Calculated properties

- the reaction MoHCp2* → MoCp2* + H* on Mo(110): r²SCAN+rVV10//rev-vdW-DF2 (remark: this method puts whole depositions too far uphill) reaction energy with each species adsorbed separately -0.17 eV
- amorphous HfO2 surface bearing 6.7 OH groups per nm², reaction O-H* + HfCp2Me2 → O-Hf(C5H5)Me2* + CpH (HfCp2Me2 = bis(cyclopentadienyl)dimethylhafnium), 1.19 nm² cell: HSE06-D3(BJ)//r²SCAN+rVV10 (remark: not checked against measurements; one patch of a glass that a learned potential made) adsorbed-product state energy with respect to the isolated reactants -1.20 eV, ΔE, separated reactants → separated products -0.62 eV, desorption energy of the gaseous by-product 0.58 eV
- loss of H⁻ on electron attachment to an isolated CH3CF=CH2 molecule to leave neutral CH3CFCH, parent molecule: 2-fluoropropene: B2GP-PLYP-D3(BJ)//ωB97X-D3(BJ) (remark: not checked against measurements) thermodynamic threshold (T = 0 K) 4.34 eV
- a-InGaZnO4 at a low density of 5.53 g/cm³, O atom (bonded to 1 In and 2 Ga; 3.95 Å from the defect) at interstitial H (charge -1; as a hydroxyl; nearest metals Ga at 2.4 Å, Zn at 2.5 Å, Zn at 2.5 Å, Zn at 2.9 Å and Ga at 3.1 Å): DFT (r2SCAN) (remark: not checked against measurements; a learned potential made the glass; it may ionize in a larger cell; metals trap two of the electrons, and in HSE06 such forms are almost never as stable as charge +1; includes a lasting rearrangement of the glass; without the cell's charged background, about 0.2 eV higher per unit of positive charge; with the core hole its sign may differ) initial-state O 1s binding energy relative to the average for oxygen in the defect-free film 0.26 eV, defect-induced initial-state shift in the O 1s binding energy of the same atom 0.14 eV
- amorphous SiO2 slab bearing 4.1 OH per square nanometer of surface, band of the Si-O stretch of OH bonded to Si (mixed with the motion of the slab's own bonds; 2 modes per cell) at the reacting site after the step O-H* + Si(nPr)(OMe)3 → O-Si(nPr)(OMe)2* + MeOH, 1.5 nm² cell: r²SCAN+rVV10 (remark: not checked against measurements; one small patch, and a learned potential made the glass; the product may have lower forms; less sure, as it couples to atoms that were held) integrated IR absorption intensity per cell, polarised along the surface normal 96 km/mol
- hydrogen interstitial defect in a-In-Zn-O, In/Zn = 2/1, mean over sites: r²SCAN + transition-state theory (remark: a learned potential made the glass; not checked against measurements) log₁₀ Γ (Γ in s⁻¹), minimum-barrier O-to-O proton hop, charge +1, T = 100 °C 4.8, log₁₀ Γ (Γ in s⁻¹), minimum-barrier O-to-O proton hop, charge +1, T = 250 °C 7.2, log₁₀ Γ (Γ in s⁻¹), minimum-barrier O-to-O proton hop, charge +1, T = 400 °C 8.3
- bare Si(100) in the p(2×2) buckled-dimer reconstruction, Si atom (in Cl2HSi; bonded to H and 2 Cl, and to Si of the surface) of reacted SiHCl3 (split into Cl2HSi (on Si) and Cl (on Si)), coverage 0.85 per nm²: r²SCAN ΔSCF on r²SCAN+rVV10 geometries (remark: not checked against measurements; other products may be lower) ΔEb(Si 2p3/2) relative to the Si site with bonds to H and 3 Cl in an isolated SiHCl3 molecule -2.78 eV, initial-state part of the Si 2p3/2 shift (relative to Si bonded to H and 3 Cl in gaseous SiHCl3) -0.61 eV, final-state (screening) part of the Si 2p3/2 shift (relative to Si bonded to H and 3 Cl in gaseous SiHCl3) -2.17 eV
- wurtzite Al0.75Sc0.25N alloyed with In at 2.08% of the cation sites, stress-free, one quasi-random Al35Sc12InN48 cell: r²SCAN+rVV10 mean atomic charge of Al from Bader analysis 2.50 e, mean atomic charge of Sc from Bader analysis 1.89 e, mean atomic charge of In from Bader analysis 1.52 e, mean atomic charge of N from Bader analysis -2.32 e
- single Mg dopant replacing a host atom 3.0 Å under the Ru(10-10) surface: BEEF-vdW on rescaled rev-vdW-DF2 geometries (remark: the same calculation in rev-vdW-DF2 missed its lab check on pure metals) Mg_Ru defect formation energy with chemical potentials from solid Mg and solid Ru 0.54 eV, seg. energy (ref. like site at depth 4.6 Å, negative favors this site) -0.03 eV
- clean RuO2(110) surface with an adsorbed Ir_3 cluster, lowest form found, unreacted with the surface: DFT (PBEsol) (remark: the same calculation in r2SCAN+rVV10 missed its lab check; includes a change of the slab's own moment; rests on an intact structure that is metastable against reacting with the surface; the slab's magnetism may be an artefact) binding energy of one atom to the rest of the adsorbed cluster, relative to an isolated adatom (positive if bound) 1.73 eV
- β-trisilicon tetranitride, H_i–Ti_Si center, charge 0, spin 1/2, about Cs symmetry, nucleus: Si with 4 N at 1.67 to 1.78 Å, 2.81 Å from the atom with the most spin: DD-PBE0 on HSE06 geometries (remark: the isotropic part lacks core polarization) isotropic hyperfine constant a(²⁹Si) -37.0 MHz, anisotropic ²⁹Si hyperfine constant b (A∥ = a + 2b) -1.13 MHz
- N/Ti-terminated TiN(100) with adsorbed CHCN: r²SCAN+rVV10//rev-vdW-DF2 (remark: the same calculation in rev-vdW-DF2 missed its lab check) formation energy w.r.t. CH4(g) + NH3(g) + H2(g) 3.75 eV